{"compound": "gaseous S(OMe)2⁺", "system": "doublet, cation of: dimethoxosulfur", "method": "ωB97X-D3(BJ)", "shortest distance from the central sulfur atom to a ligand oxygen atom [Å]": 1.532, "longest center-to-ligand S–O distance [Å]": 1.558, "bond angle ∠(O–S–O) [degrees]": 104}
{"compound": "gaseous SO2F2⁺", "system": "doublet, cation of: sulfuryl fluoride", "method": "ωB97X-D3(BJ)", "shortest distance from the central sulfur atom to a ligand oxygen atom [Å]": 1.417, "longest center-to-ligand S–O distance [Å]": 1.465, "center-to-ligand S-F separation [Å]": 1.485, "bond angle ∠(F–S–F) [degrees]": 100, "θ_min(F–S–O) [degrees]": 110, "largest fluorine–sulfur–oxygen bond angle [degrees]": 114}
{"compound": "gaseous S(OH)(OiPr)⁺", "system": "doublet, cation of: hydroxo(isopropoxo)sulfur", "method": "ωB97X-D3(BJ)", "shortest distance from the central sulfur atom to a ligand oxygen atom [Å]": 1.512, "longest center-to-ligand S–O distance [Å]": 1.581, "bond angle ∠(O–S–O) [degrees]": 103}